| Compound | System | Theory | Remark | Result |
|---|---|---|---|---|
| SiH3N(CH3)2 + OH → SiH3N(CH2)(CH3) + H2O (abstraction, gas phase) | - | r2SCAN-D4//ωB97X-D3(BJ) | - | enthalpy change from reactants to products at 298 K -113.5 kJ mol⁻¹ |
| gas-phase reaction AlCl3 + NH3 → AlCl2(NH2) + HCl | - | CCSD(T)//PBE0-D3(BJ) | not checked against measurements | reaction enthalpy change, ΔH_rxn (298 K) 49.7 kJ mol⁻¹ |
| gas-phase ligand-exchange reaction Nb(CH3O)5 + BH3 → NbH(CH3O)4 + BH2OCH3 | - | PW6B95-D3(BJ)//ωB97X-D3(BJ) | not checked against measurements | enthalpy change from reactants to products at 298 K -42.4 kJ mol⁻¹ |
| gas-phase protolysis Ni(CH2CHCH2)Cp + N2H4 → Ni(NH2NH)Cp + CH3CHCH2 | - | CCSD(T)//ωB97X-D3(BJ) | the same calculation in ωB97M-V missed its lab check on transition metals' reaction enthalpies; a large T1 diagnostic | enthalpy change from reactants to products at 298 K 34.5 kJ mol⁻¹ |
| the gas-phase reaction Al(CH3CH(CH2)CH3)2(CH3) → Al(CH3CH(CH2)CH3)(CH3)2 + CH3CHCH2 | - | ωB97M(2)//PBE0-D3(BJ) | not checked against measurements | molar enthalpy of reaction at 298 K 80.2 kJ mol⁻¹ |
| gas-phase reaction Ir(EtCp)(cod) → IrH(cod) + cyclo[C(CHCH3)CHCHCHCH] | cod: 1,5-cyclooctadiene | PBE0-D3(BJ) | not checked against measurements | molar enthalpy of reaction at 298 K 351.5 kJ mol⁻¹; ΔrS at 298 K, 1 bar 209 J/(mol K) |
| homogeneous gas-phase protolytic reaction between Ni(CH2CHCH2)2 and CH3OH producing Ni(CH2CHCH2)(CH3O) and CH3CHCH2 | - | PBE0-D3(BJ)//ωB97X-D3(BJ) | the same calculation in ωB97M-V missed its lab check on transition metals' reaction enthalpies | enthalpy change from reactants to products at 298 K 68.8 kJ mol⁻¹ |
| Zn(CH3)2 + CH3 → Zn(CH2)(CH3) + CH4 (abstraction, gas phase) | - | CCSD(T)//ωB97X-D3(BJ) | - | enthalpy change from reactants to products at 298 K -17.0 kJ mol⁻¹ |
| gas-phase reaction Al(CH3CH(CH3)O)(CH3)2 → Al(CH3CHO)(CH3)2 + CH3 | - | RPBE//PBE0-D3(BJ) | not checked against measurements | molar enthalpy of reaction at 298 K 304.0 kJ mol⁻¹ |
| gas-phase protolysis CoCp2 + HI → CoCpI + CpH | - | r2SCAN-D4//ωB97X-D3(BJ) | the same calculation in ωB97M-V missed its lab check on transition metals' reaction enthalpies | enthalpy change from reactants to products at 298 K 22.7 kJ mol⁻¹ |
| gas-phase reaction MoHF5 → MoF4 + HF | - | PBE0-D3(BJ) | not checked against measurements | reaction enthalpy change, ΔH_rxn (298 K) -53.4 kJ mol⁻¹; molar reaction entropy Δ_rS_m at 298 K and 1 bar 165 J/(mol K) |
| insertion channel of the gas-phase SiCl2 + AlCl3 reaction leading to Al(SiCl3)Cl2 | - | CCSD(T)//ωB97X-D3(BJ) | - | enthalpy change from reactants to products at 298 K -83.6 kJ mol⁻¹ |
| gas-phase reaction WHCl5 → WCl4 + HCl | - | ωB97M-V//PBE0-D3(BJ) | not checked against measurements | reaction enthalpy change, ΔH_rxn (298 K) -46.9 kJ mol⁻¹; reaction Gibbs energy, ΔrG, at T = 298 K and p = 1 bar -91 kJ mol⁻¹; reaction Gibbs energy, ΔrG, at T = 500 K and p = 1 bar -120 kJ mol⁻¹; reaction Gibbs energy, ΔrG, at T = 700 K and p = 1 bar -148 kJ mol⁻¹ |
| gas-phase reaction Si(nPr)F3 → SiHF3 + propene | - | r2SCAN-D4//PBE0-D3(BJ) | not checked against measurements | reaction enthalpy change, ΔH_rxn (298 K) 137.6 kJ mol⁻¹ |
| gas-phase reaction GeMe3Et → GeHMe3 + C2H4 | - | CCSD(T)//PBE0-D3(BJ) | not checked against measurements | reaction enthalpy change, ΔH_rxn (298 K) 114.4 kJ mol⁻¹ |
| gas-phase reaction Si(NHMe)(OMe)3 → SiH(OMe)3 + HN=CH2 | - | r2SCAN-D4//PBE0-D3(BJ) | not checked against measurements | reaction enthalpy change, ΔH_rxn (298 K) 186.8 kJ mol⁻¹ |